Computed values

Formula & Space group & Case & Method & Remark & Result \\
\hline
gaseous Ru(CH2CHCHCH2)(PhEt) & - & 10 Pa in 100 Pa of N2, PhEt: ethylbenzene & unimolecular rate theory on r2SCAN-D4//PBE0-D3(BJ) & the same calculation in ωB97M-V missed its lab check on main-group rates & log10 of an upper bound on the total one-step unimolecular decomposition rate in s⁻¹ (100 °C) -23.5; log10 of an upper bound on the total one-step unimolecular decomposition rate in s⁻¹ (200 °C) -14.3; log10 of an upper bound on the total one-step unimolecular decomposition rate in s⁻¹ (300 °C) -8.4; log10 of an upper bound on the total one-step unimolecular decomposition rate in s⁻¹ (400 °C) -4.2; temperature at which an upper bound on the total one-step unimolecular decomposition rate reaches 0.01 s⁻¹ 470 °C \\
rhombohedral LiNbO3 & R3c, No. 161 & LiNbO3-type structure, in shear on (0001) along [-1100], other stresses relaxed & r2SCAN & - & volume change (at 18.9% shear strain) 4.7 %; volume change (at 21% shear strain) 6.4 %; volume change (at 24.5% shear strain) 9.4 % \\
formation of NH2* and HCl* from NH3* and Cl* on the Si-terminated (011) facet of PtSi (unit cell with b < a < c) & - & - & RPBE//rev-vdW-DF2 & - & activation barrier from the separately adsorbed reactants 1.30 eV \\
amorphous phase of InGaZnO4 (270 K/ps quench) & - & Ga atom (bonded to 4 O at 1.84 to 1.85 Å) (the lower in coupling of 2 such), defect-free, quenched sample 6 & LAK on r2SCAN geometries & such values missed their lab check; a learned potential made the glass & quadrupole coupling C_Q of ⁷¹Ga 10.5 MHz \\
Σ59 (553)[1-10] symmetric tilt grain boundary in fcc Ir & - & - & PBEsol + spin-orbit coupling + Landauer transport & the same calculation in r2SCAN missed its lab check & specific resistance 0.592 fΩ m²; mean electron reflection probability 52.3 %; Landauer conductance per area 0.8837 ×10¹⁵ S/m² \\
cluster of 4 Al atoms on freestanding single-layer MoS2 with one S vacancy per 16 top-layer S sites & - & lowest form found, unreacted with the surface & PBEsol & the same calculation in r2SCAN+rVV10 missed its lab check; each separated part has a vacancy of its own & binding energy per atom against isolated adatoms (positive if bound) 0.17 eV; energy to detach one atom as an isolated adatom 0.15 eV; energy to split into adsorbed clusters of 2 and 2 atoms -0.53 eV \\
beta-N4Si3 & - & Si antisite on the N site (Si_N), on the N site with 3 Si neighbours at a mean 1.73 Å, net spin 1 μB at charge 0 and 0 μB at charge -1, in a metastable form at charge -1 & r2SCAN & one charge is never the lowest (negative U); such values missed their lab check & relaxation energy (charge 0, from the geometry of charge -1) 0.70 eV; Huang Rhys factor (charge 0, from the geometry of charge -1) 8.8; effective phonon energy (charge 0, along the 0/-1 configuration coordinate) 68 meV; relaxation energy (charge -1, from the geometry of charge 0) 0.70 eV; Huang Rhys factor (charge -1, from the geometry of charge 0) 8.8; effective phonon energy (charge -1, along the 0/-1 configuration coordinate) 69 meV \\
amorphous SiO2 capped with amorphous HfO2 & - & O atom (bonded to 3 Hf at 2.02 to 2.40 Å; 3.8 Å from the defect's centre; 4.3 Å into the amorphous HfO2 from the interface) at a regular Hf atom (as a self-trapping site) (charge -1; spin moment 1 μB; 2.0 Å into the amorphous HfO2 from the interface) in a stack & r2SCAN ΔSCF on HSE06 geometries & atoms' shifts narrowly missed their lab check; one small model of the interface; the mean of any spin-split line; includes a wider rearrangement of the stack & core-level O 1s binding-energy shift (relative to the same atom without the defect) -0.22 eV \\